When the point defect Li_Cd in rhombohedral ordered Mg0.2Cd0.8S (R3m) (position 3a, x/a = 0, y/b = 0, z/c = 0.8) is calculated with r2SCAN+rVV10 with HSE06 band edges, the (1−/0) level relative to the valence band maximum is 0.42 eV and the (1−/0) level's depth below the conduction band minimum is 1.97 eV.